* As4 Ga2 In3 Sb1 (space group Cm, No. 8): HISS calculated VBM–CBM gap 0.8 eV
* In1 La1 Ru1 (101̄0) (space group P6̄2m, No. 189), 12.9 Å film: PBEsol average DOS within approximately ±0.2 eV of the Fermi level 0.639 states/eV per atom
* As2 Be2 Li1 Na1 (space group P3̄m1, No. 164), neutral beryllium self-interstitial (Beᵢ), 54-atom cell: r2SCAN+D3(BJ) (remark: doubtful: the moment doesn't fit the electron count, so bands are partly filled on this k-mesh) total spin magnetic moment of the cell 1.25 Bohr magnetons, maximum atom-resolved spin moment 0.175 Bohr magnetons
* Ag, rhenium at a substitutional site (ReAg), 1 in 27: r2SCAN+rVV10 (remark: doubtful) average DOS within approximately ±0.4 eV of the Fermi level 0.317 states/eV per atom, total spin magnetic moment of the cell 2.497 Bohr magnetons, maximum atom-resolved spin moment 2.130 Bohr magnetons